compound  space group  system  method  remark  result
Cd2Zn3S3Se2(1 0 0) surface  Imm2  6.0 Å film  DFT-HSE06  -  calculated minimum direct energy gap 2.682 eV
SrV3O7  Pmmn  Sn-on-vanadium substitution (10-fold site), 1 in 12  DD-r2SCANH  -  calculated largest energy gap near the Fermi level 4.411 eV; calculated E_LUMO − E_HOMO 4.411 eV; total spin magnetic moment of the cell 11 μB; maximum local spin moment 1.046 μB
BaCaCdAs2  Cmc2_1  La-on-Ba substitution, 1 in 6  DFT-HSE06  -  calculated largest energy gap near the Fermi level 1.187 eV; calculated E_LUMO − E_HOMO 0.000 eV
YScSi(1 0 0) surface  I4/mmm  8.3 Å film  MS1  doubtful: it includes the strain energy of another functional's geometry  surface energy 1.3 J m-2
calcium orthovanadate (Ca3V2O8)  C2/m  Zr-on-vanadium substitution, 1 in 8  DFT-PBEsol  -  energy of substitution 1.8 eV
ferroelectric orthorhombic hafnium oxide  -  Br-on-O substitution (3-fold site), 1 in 16  WC  -  total spin magnetic moment of the cell 1 μB; maximum local spin moment 0.181 μB
ecandrewsite (zinc metatitanate)  -  Ir-on-Ti substitution, 25% Ir  optB88-vdW  -  total spin magnetic moment of the cell 0.997 μB; maximum local spin moment 0.574 μB
Ba2Sr2Bi2S  I4/mmm  -  DFT-HSE06  -  ρ_calc 5.307 g/cc; mean nearest-neighbour distance 3.124 Å; lattice parameter a 5.538 Å; lattice constant c 18.36 Å; Sr–neighbour distance averaged over the 2 closest atoms 2.769 Å; Ba–neighbour distance averaged over the 2 closest atoms 3.390 Å
NiAs-type ScTe  P63/mmc  W substituting for Sc, 25% W  DFT-r2SCAN  -  DOS within ~0.4 eV of EF 0.732 states/eV per atom
GeSi5  P2/c  neutral Ge-on-Si antisite defect (site 1 of 3), 48-atom cell, Ge-rich  DFT-PBEsol  -  formation enthalpy 0.0 eV
Sc3AlAs4S16  I-4  -  evGW0@r2SCAN  -  calculated energy band gap 3.3 eV
In2Ga2STe3  R3m  neutral Ga-on-Te antisite defect (next to 6 Ga), 32-atom cell, from the pure elements  DFT-PBEsol  doubtful  formation enthalpy 0.8 eV
In4NPAs2  P-42m  S substituting for As, 1 in 8  DFT-PBEsol  -  DOS within ~0.4 eV of EF 0.100 states/eV per atom
potassium dichromate (K2Cr2O7)  C2/c  vanadium-on-Cr substitution, 1 in 8  DFT-PBEsol  -  energy of substitution 0.3 eV
CrRu2Zn  P4/mmm  -  MACE-MPA-0 (machine-learned potential)  -  K0 210 GPa
ScW  P4/nmm  (100) surface, 11.2 Å film  HISS  doubtful: it includes the strain energy of another functional's geometry  surface energy 2.4 J m-2